Computed values

formula, symmetry, case, method, calculated electronic band gap [eV], experiment
In3Ga5N7As, "P3m1, #156", -, DFT-HSE06, 0.00, -
ferroelectric LiTaO3, R3c, -, evGW@r2SCAN, 6.15, band gap = 4.7 eV
C6H8Cl2N2Pd, "P2/c, #13", -1% biaxial strain in the (010) plane, DFT-HSE06, 2.78, -
Co4Ni, "I4/mmm, #139", -, DFT-PBEsol, 0.00, -
GaAlLi2K4P4, "I222, #23", -, Hartree-Fock, 8.07, -
CS2 (carbon disulfide), "Cmce, #64", -, HSE12s, 4.22, -
CuNi, "P3m1, #156", at 2 GPa, r2SCAN+rVV10, 0.00, -
NbHfBa2O6, "Fm-3m, #225", +1% biaxial strain in the (111) plane, TASK, 0.00, -
C5H5NO3, "Pnma, #62", at 2 GPa, rMGGAC, 4.20, -
Al3LaMg4, "P4/mmm, #123", -2% biaxial strain in the (100) plane, revTPSS, 0.00, -
Mg2Co5Fe, "I4/mmm, #139", -, PBEsol+DMFT, 0.00, -
CoFe4Mn4, "I4/mmm, #139", -, DFT-r2SCAN, 0.00, -
ordered GaSe0.625S0.375, "P3m1, #156", at 2 GPa, evGW0@PBEsol, 1.80, -
BaTiV2O8, P-3m1, -, TASK, 3.06, -
IrOs2, "C2/m, #12", -, DFT (LDA), 0.00, -
C18H14O2S2, "P-1, #2", -, r2SCANh, 1.62, -
Ga5NPAs3, "P1, #1", P1 order with 45% unlike pairs, r2SCAN0, 1.54, -
AlGaMn, "P42/mmc, #131", -, r2SCAN+SOC, 0.00, -
CuCo4Sc3, "R-3m, #166", -, DFT-r2SCAN, 0.00, -
SnInCa, "P63/mmc, #194", at 2 GPa, DFT-PBEsol, 0.00, -
GaAlRe2Si2, "I-4m2, #119", -, DFT-r2SCAN, 0.49, -
Cu8Hg, "I4/mmm, #139", -, DFT-PBEsol, 0.00, -
Al3Cu5Ru4, "P3m1, #156", -, DFT-PBEsol, 0.00, -
BiAlO3, "C2/m, #12", +1% biaxial strain in the (001) plane, DFT-HSE06, 3.57, -